First-principles data

Formula, Symmetry, Method, Remark, ω_max(Γ) [cm^-1]
Cu5Co2, "I4/mmm, #139", MEAM (force field), without LO-TO splitting, 231
ordered Ba2Si0.5Ge0.5, "R-3m, #166", PBEsol, without LO-TO splitting, 184
RuRh4, I4/m, PBEsol, without LO-TO splitting, 218
ZnHg2CdS4, "P3m1, #156", Stillinger-Weber (force field), without LO-TO splitting, 441
MoZr2Ge6, "C222, #21", PBEsol, without LO-TO splitting, 264
Zr4TiC5, I4/mmm, PBEsol, without LO-TO splitting, 698
AlZnAgSc, "F-43m, #216", SevenNet-0 (machine-learned potential), without LO-TO splitting, 194
Ti2HfSiC4, "P3m1, #156", PET-MAD-S 1.6 (machine-learned potential), without LO-TO splitting, 866
CrTa5, "C2/m, #12", MACE-MPA-0 (machine-learned potential), without LO-TO splitting, 212
WTaN, "P31m, #157", MACE-MPA-0 (machine-learned potential), without LO-TO splitting, 446
SnZrTe4, "Imma, #74", PBEsol, without LO-TO splitting, 198
Sn2AuNi, "Pmmn, #59", PBEsol, without LO-TO splitting, 230
NbTaTi2O8, "Immm, #71", SevenNet-0 (machine-learned potential), without LO-TO splitting, 622
AuPd5Mg4, "P4/mmm, #123", PBEsol, without LO-TO splitting, 322
WCoNi2, I4/mmm, r2SCAN, without LO-TO splitting, 277
Al2Ru3TaTi4, "P4mm, #99", PET-MAD-S 1.6 (machine-learned potential), doubtful: it relaxed to a cell whose proportions differ from the given one's by over 8%; without LO-TO splitting, 327
AuScY2, "Imm2, #44", PET-OMAD-S (machine-learned potential), without LO-TO splitting, 206
SnPd7Ge2, "I4/mmm, #139", PET-MAD-S 1.6 (machine-learned potential), without LO-TO splitting, 238
RhSrO6At, "P312, #149", PBEsol, without LO-TO splitting, 634
SnAg2BeSe4, "I-4, #82", PET-OMat-S (machine-learned potential), without LO-TO splitting, 446
Co3Ga2Al, P4/mmm, PBEsol, without LO-TO splitting, 370
CuPtLa3, "C2/m, #12", PET-MAD-S 1.6 (machine-learned potential), without LO-TO splitting, 180
BaSr3Sb2O, I4mm, SevenNet-l3i5 (machine-learned potential), without LO-TO splitting, 275
CrBO4, I-4, SevenNet-l3i5 (machine-learned potential), without LO-TO splitting, 958